formula & space group & case & functional & remark & surface energy per unit area [J/m^2] \\
\hline
HfSnO3 & Amm2 & (011) surface & r2SCAN+rVV10 & perhaps lowered by a distortion & 0.9 \\